Simulation summary

When the previously adsorbate-free (100) face of MgO loaded with 11.4 HBr per square nanometer (1.41 nm² supercell) is calculated with r2SCAN+rVV10 (remark: a rebuilt layer, which a real surface needn't reach; from a provisional projection), the mean ICOHP of the intact back bonds to Mg before the modification (lifted surface O bonded to 1 H of the added atoms) is -1.41 eV and the mean ICOHP of the intact back bonds to Mg after the modification (lifted surface O bonded to 1 H of the added atoms) is -1.33 eV.